AgCl₆Pu (No. 148); r²SCAN+rVV10; formation energy -1.51 eV per atom
HfNi9Si2 (P4/mmm); r2SCAN (remark: metallic, and in good metals electrons carry most of the heat); Pugh's ratio B/G 2.20; longitudinal speed of sound 6.15 km s⁻¹; transverse sound velocity 3.27 km s⁻¹; mean sound speed 3.65 km s⁻¹; Debye temperature T_D 487 K; minimum lattice thermal conductivity κ_min 1.4 W/(m·K)
C₃N₂OTi₆ (No. 12); r2SCAN; L* 62; CIE 1976 a* coordinate 7; CIELAB b* -2; CIELAB chroma 7
HfSe₃Sn (No. 62); r²SCAN+rVV10; C11 36.4 GPa; C12 20.1 GPa; C13 19.2 GPa; C22 97.9 GPa; C23 13.6 GPa; C33 36.5 GPa
In3AlP4 (P-43m); r2SCAN; K_0 74 GPa
NbPTa (No. 62); r2SCAN; ρ × λ (worst axis) 18.6 ×10⁻¹⁶ Ω m²
AlGaMn₆ (No. 123); r2SCAN; d_NN(Mn–Al) 2.67 Å; minimum Mn–Mn interatomic distance 2.67 Å; d_NN(Mn–Ga) 2.68 Å
CoNi₃Si₄Y₂ (No. 115); r2SCAN; d_NN(Ni–Si) 2.30 Å; d_NN(Co–Si) 2.31 Å; d_NN(Y–Si) 3.01 Å